Simulation summary

r2SCAN+rVV10 gives a surface Ni atom (bonded to 4 Si, and to N of the adsorbate; 0.1 Å above the adsorbate-free surface's top heavy atom) beside intact adsorbed N2O on bare NiSi(010), in the setting Pnma, whose b is the shortest axis (coverage 0.89 per nm²) (remark: the thin slab distorts; the surface is metastable, as it has a lower form; at best metastable, as a reacted form is lower; a bond of the surface opens) a shortest Ni–Si bond length of 2.22 Å, a maximum Ni–Si bond length of 2.33 Å and a distance from surface Ni to the bonded N atom of the adsorbate of 1.93 Å.